First-principles data

- InGaZnO4 in the amorphous state, H atom (neighbours In at 1.87 Å (which has 5 O), In at 2.09 Å (4 O); nearest O at 2.65 and 2.73 Å) at an O vacancy holding one H (charge 0; as H on metal; the missing O was bonded to 1 In, 1 Ga and 1 Zn; nearest metals In at 1.9 Å, Zn at 2.0 Å, Ga at 2.3 Å, In at 2.8 Å and In at 3.5 Å): LAK on r²SCAN geometries (remark: not checked against measurements; a learned potential made the glass; it may ionize in a larger cell; this form is never the stable one in HSE06) ¹H Fermi contact hyperfine coupling 109 MHz, principal hyperfine parameter Aii of ¹H (smallest in magnitude) 103 MHz, principal value of A(¹H) with the second-largest magnitude 104 MHz, ¹H HFCC (largest-magnitude principal component) 121 MHz
- a vacancy of B beside a vacancy of N in free-standing monolayer h-BN: r²SCAN+rVV10 + SOC (remark: such values missed their lab check) (+1/0) CTL above the VBM -0.78 eV, ε(+1/0) vs. vacuum -6.83 eV, (0/-1) CTL above the VBM 2.32 eV, ε(0/-1) vs. vacuum -3.73 eV
- fluorine interstitial (F_i) in amorphous In-Zn oxide with In:Zn = 1:1, site occupied as fluoride at defect charge -1, Zn cations 2.00, 2.11 and 2.27 Å from F, electron chemical potential at the CBM, ½F2 reference state: DD-PBE0 (remark: a learned potential made the glass; not checked against measurements; one site in one model) formation energy of the defect in the -1 charge state -2.78 eV
- InP (#216), N_P at the (111) CTB, rotational twin, charge state 0: r²SCAN (VASP) Q_Bader(N), site nearest the fault plane -1.3 e, closest nitrogen–indium contact at the position nearest the plane of the fault 2.264 Å, off-site shift Δr(N) at the site closest to the fault 0.00 Å, Bader charge of N far from the fault -1.3 e, shortest N–In bond length far from the fault 2.264 Å, off-center displacement of N far from the fault 0.00 Å